{"formula": "LiSr2CoN2", "sg": "P4_2/mnm", "xc": "DFT-r2SCAN", "gap slope with pressure [meV/GPa]": -3.3, "computed gap slope with log volume [eV]": 0.23, "log moment slope with log volume": 0.30, "hydrostatic bulk modulus [GPa]": 69.7}
{"formula": "Ca3Ce2UN6", "sg": "C2/m", "xc": "DFT-r2SCAN", "states at the Fermi level [per eV per atom]": 0.58}
{"formula": "NaInI2", "sg": "R3m", "xc": "r²SCAN+rVV10", "hole mass (in the ab plane) [m_e]": 2.0, "hole mass (along c) [m_e]": 0.36}
{"formula": "SrBi2B4O10", "sg": "P-1", "xc": "DFT-r2SCAN", "elastic constant (C44) [GPa]": 27.6, "elastic constant (C55) [GPa]": 59.2, "elastic constant (C66) [GPa]": 27.2, "elastic constant (C14) [GPa]": 5.3, "elastic constant (C15) [GPa]": 0.6, "elastic constant (C16) [GPa]": 2.6}
{"formula": "Ag5Zn2Al2", "sg": "P-1", "xc": "DFT-r2SCAN", "permittivity at 633 nm (ε1)": -13, "permittivity at 633 nm (ε2)": 20}
{"formula": "NbReSi", "sg": "P-62m", "xc": "DFT-r2SCAN", "nearest neighbours (Re–Si) [Å]": 2.41, "nearest neighbours (Nb–Si) [Å]": 2.66}
{"formula": "Y2RuF2", "sg": "I4/mmm", "xc": "DFT-r2SCAN", "field gradient Vzz (F) [×10²¹ V/m²]": 3.83, "field gradient's asymmetry (F)": 0.00}
{"formula": "ScHf2Zr3", "sg": "P-62m", "xc": "DFT-r2SCAN", "permittivity at 633 nm (ε1)": 4.4, "permittivity at 633 nm (ε2)": 32}
{"formula": "Nb6InSn", "sg": "Amm2", "xc": "DFT-r2SCAN", "colour CIELAB (L*)": 78, "colour CIELAB (a*)": 2, "colour CIELAB (b*)": 2, "colour CIELAB (C*)": 2}
{"formula": "RbBiCoF6", "sg": "P3", "xc": "r²SCAN+U", "sizes of spin moments (with spin-orbit coupling, Co) [μB]": 2.63, "net spin moment (with spin-orbit coupling) [μB per formula unit]": 3.00}
{"formula": "K3Pm3ZrS8", "sg": "R-3m", "xc": "r²SCAN+rVV10 shifted to the HSE06 gap", "refractive index at 589 nm (across c)": 2.45, "refractive index at 589 nm (along c)": 2.22}
{"formula": "La3Sn4", "sg": "Cmcm", "xc": "DFT-r2SCAN", "wavelength (dip in reflectance) [nm]": 410, "reflectance (dip in reflectance) [%]": 46}
{"formula": "sodium diselenide", "sg": "P6_3/mmc", "xc": "r²SCAN+rVV10", "bulk over shear modulus": 1.88, "longitudinal sound speed [km/s]": 3.64, "transverse sound speed [km/s]": 2.03, "mean sound speed [km/s]": 2.26, "Debye temperature [K]": 231, "minimum lattice thermal conductivity [W/(m K)]": 0.50}
{"formula": "PtRhF6", "sg": "P-1", "xc": "DFT-r2SCAN", "formation energy [eV per atom]": -1.54}
{"formula": "NaLa2PaSe6", "sg": "R3", "xc": "r²SCAN+rVV10 shifted to the HSE06 gap", "refractive index at 589 nm (across c)": 2.64, "refractive index at 589 nm (along c)": 2.62}
{"formula": "Nb3Ru3Ge2Si", "sg": "P31m", "xc": "DFT-r2SCAN", "interband ε2 (3 eV)": 20, "interband ε2 (5 eV)": 10}
{"formula": "CaNi4Ir2", "sg": "I4/mmm", "xc": "DFT-r2SCAN", "states at the Fermi level per eV per atom of its element (Ca 3d)": 0.11, "states at the Fermi level per eV per atom of its element (Ni 3d)": 0.72, "states at the Fermi level per eV per atom of its element (Ir 5d)": 0.74}
{"formula": "Ba2LaCu3O6", "sg": "P4/mmm", "xc": "DFT-r2SCAN", "bulk modulus [GPa]": 101}
{"formula": "Rb3Sr2USe6", "sg": "C2/m", "xc": "r²SCAN+rVV10", "electrons per atom (filled shells, Rb 4p)": 6.0, "band centre from the valence band top (filled shells, Rb 4p) [eV]": -10.35, "electrons per atom (filled shells, U 6d)": 2.6, "electrons per atom (filled shells, U 5f)": 2.8, "band centre from the valence band top (filled shells, U 5f) [eV]": -0.53, "electrons per atom (filled shells, Se 4p)": 5.0}
{"formula": "Ta4NiIr", "sg": "I422", "case": "193Ir Mössbauer spectrum", "xc": "DFT-r2SCAN", "isomer shift against Ir metal (Ir) [mm/s]": 2.69}
{"formula": "U3F12·H2O", "sg": "Cm", "xc": "r²SCAN+U", "electron mass (along b) [m_e]": 45}
{"formula": "K3BeH5", "sg": "I4/mcm", "xc": "DFT-r2SCAN", "formation energy [eV per atom]": -0.35}
{"formula": "ZnNiGe2O6", "sg": "C2/c", "xc": "r²SCAN+U", "formation energy [eV per atom]": -1.75}
{"formula": "Np2ONS", "sg": "P3m1", "case": "237Np Mössbauer spectrum", "xc": "DFT-r2SCAN", "mean isomer shift against NpAl2 [mm/s]": 6}
{"formula": "Rh6IrPd", "sg": "P4/mmm", "xc": "DFT-r2SCAN", "resistivity times mean free path along worst axis [×10⁻¹⁶ Ω m²]": 6.63}
{"formula": "Sr3TaAs3O", "sg": "Pnma", "xc": "DFT-HSE06", "computed band gap [eV]": 1.85}
{"formula": "Cr2FeIrN", "sg": "Pmm2", "xc": "DFT-r2SCAN", "elastic constant (C11) [GPa]": 374, "elastic constant (C12) [GPa]": 108, "elastic constant (C13) [GPa]": 101, "elastic constant (C22) [GPa]": 324, "elastic constant (C23) [GPa]": 108, "elastic constant (C33) [GPa]": 377}
{"formula": "La4YCu5", "sg": "P4/mmm", "xc": "DFT-r2SCAN", "states at the Fermi level [per eV per atom]": 0.70}
{"formula": "AgScCr2O8·2H2O", "sg": "P-1", "xc": "DFT-r2SCAN", "bulk over shear modulus": 2.64, "longitudinal sound speed [km/s]": 4.75, "transverse sound speed [km/s]": 2.38, "mean sound speed [km/s]": 2.67, "Debye temperature [K]": 356, "minimum lattice thermal conductivity [W/(m K)]": 1.1}
{"formula": "Sr2Rh3Sb4", "sg": "Fmmm", "xc": "DFT-r2SCAN", "remark": "metallic, and in good metals electrons carry most of the heat", "bulk over shear modulus": 1.57, "longitudinal sound speed [km/s]": 3.45, "transverse sound speed [km/s]": 2.02, "mean sound speed [km/s]": 2.24, "Debye temperature [K]": 231, "minimum lattice thermal conductivity [W/(m K)]": 0.50}
{"formula": "Ca4MgCu", "sg": "F-43m", "xc": "DFT-r2SCAN", "states at the Fermi level per eV per atom of its element (Ca 3d)": 0.78, "states at the Fermi level per eV per atom of its element (Cu 3d)": 0.047}
{"formula": "ZrTa3C4", "sg": "Pm-3m", "xc": "DFT-r2SCAN", "nearest neighbours (Ta–C) [Å]": 2.26, "nearest neighbours (Zr–C) [Å]": 2.26}